Task: estimate the DFT-PBEsol result for In3Al3P5As (P3m1).
Answer: volume 23.2 Å³/atom

Q: What does HISS+SOC give for CaSeO4 (I41/amd)?
A: The computed band gap is 6.97 eV.

Q: What does DFT (LDA) give for TaIrCoAl (R3m) ((110) biaxial strain, ε = -2%)?
A: The largest spin moment on one atom is 1.078 μB.

Q: What does CHGNet 0.3.0 (machine-learned potential) give for Hf3CO2 (Immm) (-1% biaxial strain in the (001) plane)?
A: The volume is 12.4 Å³/atom.

Q: What does hybrid DFT (HSE06) give for Mg2BiSbO6 (R-3)?
A: The lowest optical phonon at the zone centre (negative if imaginary) is 102.7 cm⁻¹.

Q: What does DFT-PBEsol give for BaIn4Ge2Si (P4/mmm)?
A: The density of states within about 0.2 eV of the Fermi level is 0.442 states/eV per atom.

Q: What does WC give for ordered W0.75Mo0.25C (P-6m2)?
A: The density of states within about 0.2 eV of the Fermi level is 0.168 states/eV per atom.

Task: estimate the hybrid DFT (HSE06) result for Ti4CAs2N (P-3m1) (in the Ti4CSb2N lattice).
Answer: computed band gap 0.00 eV